Within PBE+D3, 3C-SiC (space group F-43m) (+3% biaxial strain in the (111) plane, other dimensions held) is found to have a mean electron mass of 0.30 electron masses. In the lab, unstrained SiC (zincblende, F-43m) shows an electron mass of 0.31 m_e. Within PET-OMat-S (machine-learned potential), NaCl-type GdN (+1% biaxial strain in the (110) plane) is found to have a lowest optical phonon at the zone centre (negative if imaginary) of -70.35 cm⁻¹. Within SevenNet-0 (machine-learned potential), NaCl-type CeO (-1% biaxial strain in the (111) plane) is found to have a lowest optical phonon at the zone centre (negative if imaginary) of 255.6 cm⁻¹. Li2SrGeS4 (space group I-42m) (+0.8% biaxial strain in the (001) plane) was studied in DFT (LDA), where its hole mass (harmonic mean over directions) equals 0.708 m_e, its energy relative to the unstrained cell equals 0.683 meV/atom and its mean in-plane stress, positive in tension equals 0.765 GPa. Al4As3P (space group P-43m) was studied in DFT (LDA), where its elastic constant C44 equals 55.51 GPa, its Poisson's ratio (Hill average) equals 0.272, its Vickers hardness (empirical estimate) equals 6.441 GPa, its longitudinal speed of sound in a polycrystal equals 6.271 km/s, its transverse speed of sound in a polycrystal equals 3.508 km/s and its elastic Debye temperature equals 416.3 K. CSi7 (space group Pm) was studied in DFT (r2SCAN), where its transverse speed of sound in a polycrystal equals 5.540 km/s and its elastic Debye temperature equals 704.8 K. c-Si was studied in DFT-PBE, where its shear modulus (Hill average) equals 62.68 GPa, its Young's modulus (Hill average) equals 152.3 GPa, its elastic constant C11 equals 153.2 GPa, its elastic constant C12 equals 56.79 GPa and its elastic constant C44 equals 74.74 GPa. In experiments on Si (Fd-3m), the shear modulus is 68.1 GPa (Voigt average of single-crystal constants), the Young's modulus is 179 GPa, the C11 is 166 GPa (cubic, single crystal, 298 K), the C12 is 64 GPa (cubic, single crystal, 298 K) and the C44 is 79.6 GPa (diamond, single crystal, pure). Within DFT-PBEsol, TiTa (space group P-6m2) is found to have a lattice constant a of 2.889 Å, a lattice constant c of 4.817 Å, a density of 10.91 g/cm³, a mean distance to the nearest neighbour of 2.889 Å and a shortest distance from Ti to another atom of 2.889 Å. Within DFT-PBE, omega-phase Ti is found to have an elastic Debye temperature of 469.6 K. Experimentally, Ti (α, A3, P63/mmc) has a Debye temperature of 415 K. Within SevenNet-l3i5 (machine-learned potential), Co<sub>3</sub>Ni<sub>2</sub>Ru (space group P-3m1, #164) is found to have a shear modulus (Hill average) of 77.55 GPa, a Young's modulus (Hill average) of 209.8 GPa, an elastic constant C11 of 391.1 GPa, an elastic constant C12 of 186.5 GPa, an elastic constant C13 of 148.1 GPa and an elastic constant C33 of 387.3 GPa. Within SevenNet-l3i5 (machine-learned potential), WSnTe4 (space group P-6m2) (remark: doubtful: it includes the strain energy of another functional's geometry) is found to have an energy of formation of 0.02 eV per atom. TiMoN<sub>2</sub> (space group Pmm2, #25) was studied in hybrid DFT (HSE06), where its computed band gap equals 0.00 eV. CuIn<sub>2</sub>AsS<sub>2</sub> (space group I-4m2, #119) was studied in LAK (remark: doubtful: the gap is so narrow that the bands may be inverted), where its hole mass (harmonic mean over directions) equals 0.189 m_e. InAlO<sub>3</sub> (space group Cm, #8) was studied in SevenNet-l3i5+D3(BJ) (machine-learned potential), where its bulk modulus equals 113 GPa. A free-standing 2D crystal of Nb<sub>2</sub>SnMoS<sub>8</sub> (+3.2% uniaxial strain along a shortest lattice vector) was studied in DFT-PBE, where its density of states within about 0.2 eV of the Fermi level equals 0.435 states/eV per atom, its energy relative to the unstrained cell equals 6.164 meV/atom and its uniaxial stress, positive in tension equals 1.790 N/m. TaNbSiGe (space group Pmm2, #25) was studied in DFT-PBE, where its density of states within about 0.2 eV of the Fermi level equals 0.416 states/eV per atom.